crystal  symmetry  functional  calculated band-gap energy (incl. SOC) [eV]
La2YSb3  Immm  hybrid DFT (HSE06)  0.00
La2NbIr4Si3  P-4m2  DFT (r2SCAN)  0.00
Rb4TlZn3F12  Im-3m  hybrid DFT (HSE06)  1.41
Ca1 Np3 O12 Rb4  No. 229  r2SCAN+U  1.55
Rh2 Sb1 Te2  No. 194  hybrid DFT (HSE06)  0.00
ordered IrGa0.8Al0.2  No. 123  DFT (r2SCAN)  0.00
Mg1 Pd5 Pt2  No. 55  DFT (r2SCAN)  0.00
Ru4 V5 W1  No. 123  DFT (r2SCAN)  0.00
Gd1 Np1 Ru2  No. 123  DFT (r2SCAN)  0.00
Ag1 Ga1 Pt2 Sc4  No. 166  DFT (r2SCAN)  0.00
Ru1 Ta2 Zr2  No. 139  DFT (r2SCAN)  0.00
Au1 Ir1 Ni1 Zn3 Zr3  No. 174  DFT (r2SCAN)  0.00
Al4 Ni15 W1  No. 123  DFT (r2SCAN)  0.00
Ga1 Mg1 Pt1  No. 189  DFT (r2SCAN)  0.00
BaSr11Al4O16F4  P422  hybrid DFT (HSE06)  5.97
Cr2 O6 Pt1  No. 58  r2SCAN+U  0.00
Al2 N1 Pt1 Ti3  No. 227  DFT (r2SCAN)  0.00
Sc6CoBi2  P-62m  DFT (r2SCAN)  0.00
Al19 Ni5 U3  No. 63  DFT (r2SCAN)  0.00
Fe2 Ir2 Rh5  No. 2  DFT (r2SCAN)  0.00
Mg1 Pt6 V1  No. 123  DFT (r2SCAN)  0.00
NaGeTeO5  C2/c  DFT (r2SCAN)  0.00
Ir2 Sr1 Ti2  No. 139  DFT (r2SCAN)  0.00
CaMo6Te6  P-6  hybrid DFT (HSE06)  0.00